First-principles data

crystal & space group & method & D(EF) [per eV per atom] \\
\hline
Ta3B2 & #127 & r2SCAN & 0.24 \\